{"formula": "tetragonal BaRh₂Sb₂", "sg": "P4/nmm", "xc": "DFT-r2SCAN", "density of states at the Fermi level with spin-orbit coupling [per eV per atom]": 0.67}
{"formula": "tetragonal Ti₂CrPtN", "sg": "P4/mmm", "xc": "DFT-r2SCAN", "density of states at the Fermi level with spin-orbit coupling [per eV per atom]": 0.52, "binding energy per atom relative to free atoms (SOC included) [eV atom⁻¹]": 5.66}
{"formula": "Sc4Rh3Au", "sg": "Pmmm", "xc": "DFT-r2SCAN", "density of states at the Fermi level with spin-orbit coupling [per eV per atom]": 0.49}
{"formula": "LaRhPtIn2", "sg": "P4/nmm", "xc": "DFT-r2SCAN", "density of states at the Fermi level with spin-orbit coupling [per eV per atom]": 0.53}
{"formula": "orthorhombic DyPt₂Si", "sg": "Pnma", "xc": "DFT-r2SCAN", "density of states at the Fermi level with spin-orbit coupling [per eV per atom]": 0.36}
{"formula": "orthorhombic Sc₃IrCu", "sg": "Cmcm", "xc": "DFT-r2SCAN", "density of states at the Fermi level with spin-orbit coupling [per eV per atom]": 0.65, "binding energy per atom relative to free atoms (SOC included) [eV atom⁻¹]": 5.04}
{"formula": "cubic WMn₄Ru", "sg": "F4̄3m", "xc": "DFT-r2SCAN", "density of states at the Fermi level with spin-orbit coupling [per eV per atom]": 0.80, "binding energy per atom relative to free atoms (SOC included) [eV atom⁻¹]": 4.30}
{"formula": "hexagonal Hf₃Zr₃NiBi₂", "sg": "P6̄2m", "xc": "DFT-r2SCAN", "density of states at the Fermi level with spin-orbit coupling [per eV per atom]": 0.63}
{"formula": "orthorhombic Ca₇Pd₂Au₂", "sg": "Imm2", "xc": "DFT-r2SCAN", "density of states at the Fermi level with spin-orbit coupling [per eV per atom]": 0.46}
{"formula": "trigonal La₂AsICl", "sg": "P3m1", "xc": "r2SCAN+rVV10", "density of states at the Fermi level with spin-orbit coupling [per eV per atom]": 0.35}
{"formula": "cubic Ni₃Ir", "sg": "Pm3̄m", "xc": "DFT-r2SCAN", "density of states at the Fermi level with spin-orbit coupling [per eV per atom]": 1.37, "binding energy per atom relative to free atoms (SOC included) [eV atom⁻¹]": 4.99}
{"formula": "Pd6SnB2", "sg": "C2/m", "xc": "DFT-r2SCAN", "density of states at the Fermi level with spin-orbit coupling [per eV per atom]": 0.31}
{"formula": "monoclinic Hf₂Zr₃", "sg": "C2/c", "xc": "DFT-r2SCAN", "density of states at the Fermi level with spin-orbit coupling [per eV per atom]": 0.71, "binding energy per atom relative to free atoms (SOC included) [eV atom⁻¹]": 5.75}
{"formula": "orthorhombic Ta₃Nb₃Ru₂", "sg": "Immm", "xc": "DFT-r2SCAN", "density of states at the Fermi level with spin-orbit coupling [per eV per atom]": 0.42, "binding energy per atom relative to free atoms (SOC included) [eV atom⁻¹]": 7.00}
{"formula": "tetragonal AuSn₄", "sg": "I4₁/a", "xc": "DFT-r2SCAN", "density of states at the Fermi level with spin-orbit coupling [per eV per atom]": 0.46}
{"formula": "hexagonal LaGaSb₂", "sg": "P6/mmm", "xc": "r2SCAN+rVV10", "density of states at the Fermi level with spin-orbit coupling [per eV per atom]": 0.24}
{"formula": "tetragonal HfZr₄C₄", "sg": "I4/m", "xc": "DFT-r2SCAN", "density of states at the Fermi level with spin-orbit coupling [per eV per atom]": 0.24, "binding energy per atom relative to free atoms (SOC included) [eV atom⁻¹]": 7.47}
{"formula": "orthorhombic Sr₃GaAlSn₂", "sg": "Imm2", "xc": "DFT-r2SCAN", "density of states at the Fermi level with spin-orbit coupling [per eV per atom]": 0.28}
{"formula": "tetragonal V₄AlSn", "sg": "P4/mmm", "xc": "DFT-r2SCAN", "density of states at the Fermi level with spin-orbit coupling [per eV per atom]": 0.93}
{"formula": "orthorhombic Au₂Zn₃Ga", "sg": "Pmc2₁", "xc": "DFT-r2SCAN", "density of states at the Fermi level with spin-orbit coupling [per eV per atom]": 0.27}
{"formula": "CaMgPt4", "sg": "F-43m", "xc": "DFT-r2SCAN", "density of states at the Fermi level with spin-orbit coupling [per eV per atom]": 0.83, "binding energy per atom relative to free atoms (SOC included) [eV atom⁻¹]": 4.86}
{"formula": "AgBi2PdO6", "sg": "R3", "xc": "DFT-r2SCAN", "density of states at the Fermi level with spin-orbit coupling [per eV per atom]": 0.21}
{"formula": "rhombohedral Ag₄Bi₃GeTe₈", "sg": "R3̄m", "xc": "r2SCAN+rVV10", "density of states at the Fermi level with spin-orbit coupling [per eV per atom]": 0.27}
{"formula": "triclinic C₁₆H₈Br₆IS₁₂", "sg": "P1̄", "xc": "r2SCAN+rVV10", "density of states at the Fermi level with spin-orbit coupling [per eV per atom]": 0.11}